Computed values

Rh (space group No. 225), cleavage along a (111) plane doped with Hf at Rh sites, hafnium sheet concentration 4.0/nm², equivalent to 1 in every 4 primitive planar cells, neutral supercell, split at an interlayer distance of 2.19 Å and then relaxed, Hf on the exposed face by r2SCAN (remark: r2SCAN probably overstates the clean faces' magnetism) → work function (of the face with Hf) 4.77 eV
Ni(2 ML)/Ru(0001) (pseudomorphic) by RPBE (remark: the added element's arrangement is assumed) → work function 4.61 eV
TiN (2 4 3) surface (space group No. 225), unreconstructed, vicinal to N-terminated (111), second-lowest-energy step-edge termination (PBEsol, midway chemical potentials), least-coordinated atom N with 2 neighbours, stoichiometric by r²SCAN+rVV10 on rescaled PBEsol geometries (remark: not checked against measurements) → work function 6.58 eV [measured: TiN (Fm-3m): work function = 4.7 eV]
Pt (5 0 1) surface (space group No. 225), off-cut from (100), not reconstructed by LDA on rescaled PBEsol geometries (remark: not checked against measurements) → work function 5.90 eV [measured: Pt (Fm-3m): work function = 5.4 eV]